Calculated properties

Compound  Symmetry  Case  Functional  Remark  Electron affinity χ [eV]  lab value
CaMgS2  -  (001) film, about 8 Å thick (on the ordered crystal's own axes)  DFT (PBEsol)  -  2.06  -
KLi₂Sb  -  film with its surfaces parallel to the (010) planes, about 14 Å thick (on the ordered crystal's own axes)  DFT-LDA  -  2.26  -
InAl₃N₂P₂  P3m1, trigonal  (112̄0) surface, 8.8 Å film  r2SCAN meta-GGA  -  4.07  -
MgMn₂O₈  -  two-dimensional crystal  HISS  -  6.48  -
CrI₃  R3̄, rhombohedral  two-dimensional crystal, 1 layer  DFT-LDA  -  4.89  -
LaYO₃  P6/mmm, hexagonal  (101̄1) surface, 8.1 Å film  HSE12  -  0.96  -
ZrS2I2  -  sheet  HSE06 hybrid DFT  -  4.34  -
Pb₃Sn₂SeTe₄  I4/mmm, tetragonal  (100) surface, 8.9 Å film  HISS  -  3.88  -
CsTl2NbTe4  I-42m  (001) surface, 9.0 Å film  HLE16  -  4.58  -
ZrTiSe2Te2  -  Sc substituting for Zr in a sheet, 1 in 12  HSEsol  doubtful  5.07  -
Li2TaO3  C2/m  (010) surface, 8.8 Å film  HSE06 hybrid DFT  -  2.15  -
Mg₃Hf₂TiN₆  C2/m, monoclinic  (100) surface, 6.6 Å film  DFT (PBEsol)  -  3.17  -
KNaTl₂O₂  Cm, monoclinic  (010) surface, 7.1 Å film  DFT-LDA  -  2.60  -
K₄MgCdSn₂  P6̄m2, hexagonal  (112̄0) surface, 13.0 Å film  HSE06 hybrid DFT  -  2.88  -
Mg2CdHgTe4  P3m1  (11-20) surface, 4.6 Å film  vdW-DF2  -  3.21  -
SrSnS₂  P2₁/m, monoclinic  (010) surface, 10.4 Å film  EV93  -  2.65  -
NaCuF₃  Pnma, orthorhombic  (001) surface, 8.1 Å film  HSE12s  -  2.83  -
Mg2AgGaS4  I-42m  (100) surface, 14.2 Å film  DFT-LDA  -  4.88  -
ThCr2Si2-type BaRu₂As₂  -  (101) surface, 3.9 Å film  vdW-DF  -  3.79  -
Mg₃S₂Se  Immm, orthorhombic  (100) surface, 9.3 Å film  r2SCAN meta-GGA  -  3.32  -
Cd₃ZnS₂Te₂  P3m1, trigonal  (112̄0) surface, 10.7 Å film  N12-SX  -  3.53  -
ordered Mg₀.₄Cd₀.₆Te  R3m, rhombohedral  (112̄0) surface, 9.2 Å film  r2SCAN meta-GGA  -  3.52  -
HfO2  Pca21  (110) surface, 7.2 Å film  HISS  -  1.40  HfO2 (phase not stated): electron affinity = 2.5 eV
CaMnRhP₂  I4̄m2, tetragonal  (100) surface, 3.9 Å film  MS-B86bl  -  3.11  -
InSnSe₃  P3̄1m, trigonal  two-dimensional crystal, 1 layer  PBEsol+D3(BJ)  -  4.65  -
KBa₂BiO₅  Immm, orthorhombic  (010) surface, 12.9 Å film  HSE06 hybrid DFT  -  3.17  -
Pb₂HgS₂I₂  C2/m, monoclinic  (010) surface, 11.1 Å film  TM  -  3.49  -
NiSe₂  -  two-dimensional crystal  vdW-DF3-opt1  -  5.00  -
SrScAgTe₃  P2₁/m, monoclinic  (100) surface, 16.2 Å film  HSE06 hybrid DFT  -  4.37  -
Na₄SnSe₄  P4̄2₁c, tetragonal  (001) surface, 14.5 Å film  TM  -  3.88  -
CsCdInP₂  C2/m, monoclinic  (100) surface, 13.7 Å film  r2SCAN meta-GGA  -  2.64  -
K₂PdF₄  C2/m, monoclinic  (110) surface, 5.0 Å film  r2SCAN meta-GGA  -  2.30  -